Calculated properties

Compound, Symmetry, Case, Functional, Remark, Result
AlIn3PSb3, "P3m1, trigonal", -, DFT-LDA, -, density of states within about 0.2 eV of the Fermi energy 0.060 states/eV per atom
MgSiF6, Fm-3m, -, optB88-vdW, -, average volume per atom 12.8 Å³/atom
B2NP, "Pmc2_1, orthorhombic", -, DD-r2SCANH, -, calculated VBM–CBM gap 1.89 eV
Pb4GeSe2Te3, "R3m, rhombohedral", -, PET-OMat-S (machine-learned potential), -, lowest zone-centre optic mode frequency (negative when imaginary) 11.45 cm⁻¹
SnCdPb2S4, "R-3m, rhombohedral", -, B3LYP, -, calculated VBM–CBM gap 1.29 eV
RhCsSe2, "R-3m, rhombohedral", -, PBEsol+DMFT, -, largest screened d-shell local moment in the paramagnetic phase 0.000 μ_B; max. d-shell μ_inst 1.175 μ_B
Cu3Pt, Pm-3m, -, MACE-MPA-0 (machine-learned potential), -, average volume per atom 13.0 Å³/atom
H2AlBr5, "P1, triclinic", -, rVV10, -, compression modulus 9 GPa
Pd, Fm-3m, +0.75% biaxial strain in the (111) plane, rMS-RPBEl, -, (ρλ)_ab 4.548 10⁻¹⁶ Ω m²; c-axis resistivity–mean free path product 4.004 10⁻¹⁶ Ω m²; elastic strain energy 1.351 meV/atom; average in-plane stress (σ_xx + σ_yy)/2 (tensile > 0) 1.886 GPa
Ti3TaCN3, "P3m1, trigonal", lattice parameters set to TaW3CN3 values, optB86b-vdW, -, density of states within about 0.2 eV of the Fermi energy 0.627 states/eV per atom; electron spin polarization in an energy window around E_F 23.49 %; largest local magnetic moment (spin contribution) 0.314 μ_B
Hg3CdSSeTe2, "Cm, monoclinic", -, vdW-DF2, -, average volume per atom 35.9 Å³/atom
CuNaS, "P6_3/mmc, hexagonal", -, DFT-LDA, doubtful: it includes the strain energy of another functional's geometry, formation energy per atom -0.73 eV per atom
InScTe2, "R-3m, rhombohedral", -, PET-OMAD-S (machine-learned potential), -, average volume per atom 29.1 Å³/atom
InPt5Ge, "P4/mmm, tetragonal", -, r2SCAN meta-GGA, -, "ρ_ab (phonon-limited, 300 K) 15.82 μΩ cm; phonon contribution to the c-axis resistivity at 300 K 16.91 μΩ cm; EPC constant λ 0.303; electron mean free path at 300 K 10.79 nm"
AlGa2P3, "P6_3mc, hexagonal", -, r2SCAN meta-GGA, without LO-TO splitting, top zone-centre optical mode 470 cm⁻¹
ZnCd2MgTe4, "Amm2, orthorhombic", -, r2SCAN meta-GGA, without LO-TO splitting, top zone-centre optical mode 257 cm⁻¹
W3V2C2N3, "P-6m2, hexagonal", -, OFR2, -, density of states within about 0.2 eV of the Fermi energy 0.253 states/eV per atom
SnPb2Cl6, "R-3m, rhombohedral", -, DFT-LDA, -, formation energy per atom -1.19 eV per atom
CuSn4, Ccce, "+2% uniaxial strain along [010], other dimensions held", GGA-PBEsol, -, mean nearest-neighbor separation 2.770 Å; shortest Cu–neighbor distance in the first coordination shell 2.770 Å; longest Cu–neighbour distance in the first coordination sphere 2.776 Å
BaHfPb2O6, P4mm, -, PBEsol0, -, lowest zone-centre optic mode frequency (negative when imaginary) -98.07 cm⁻¹
Zn2Hg2CaSe5, "I-4m2, tetragonal", -, TASK, -, effective mass of electrons 0.17 m_0
ScCsS2, "R-3m, rhombohedral", -, GGA-PBEsol, -, mean long-wavelength refractive index 2.482; optical birefringence (extraordinary minus ordinary) -0.234
AuPtY2, "P4/mmm, tetragonal", lattice parameters set to Ca2PtAu values, HISS, doubtful, density of states within about 0.2 eV of the Fermi energy 0.468 states/eV per atom; mean magnitude of the group velocity on the Fermi surface 7.948 10⁵ m/s
AlPtPd2, "P4/mmm, tetragonal", -, PET-OMAD-S (machine-learned potential), -, formation energy per atom -0.58 eV per atom